{"formula": "pristine W(100)", "case": "one impact of a neutral 15 eV He atom, incident along the normal, on a line that passes 0.53 Å from W at the top and 1.73 Å from W 1.5 Å below the top, slab at 0 K", "xc": "r²SCAN molecular dynamics", "remark": "one trajectory, not a mean", "maximum helium penetration past the outermost surface atom (negative if short of it) [angstrom]": -0.94, "closest approach d_min of the incident particle to any W atom [angstrom]": 1.14, "peak recoil kinetic energy of any single W atom in the slab [eV]": 0.78}